crystal	case	theory	remark	result
rearranged OH-bearing amorphous InGaZnO$_4$ surface at an adsorbed HCl coverage of 5.2 nm⁻²	1.16 nm² slab cell	r2SCAN+rVV10	a rebuilt layer, which a real surface needn't reach; from a provisional projection; one patch of a glass that a learned potential made	⟨ICOHP⟩ of intact Zn–O back bonds before modification (lifted surface Zn bearing 3 added Cl) -1.89 eV; average ICOHP of the intact Zn–O back bonds after modification for a lifted surface Zn atom bonded to 3 added Cl -1.55 eV
initially clean MgO(100) with 5.7 adsorbed HCl molecules per nm²	1.41 nm² slab cell	r2SCAN+rVV10	a rebuilt layer, which a real surface needn't reach; from a provisional projection	average Mg-O back-bond ICOHP before surface modification (bonds that stay intact, surface Mg that receives 1 added Cl) -1.37 eV; post-modification mean ICOHP of surviving back bonds to O at surface Mg bonded to 1 added Cl -1.27 eV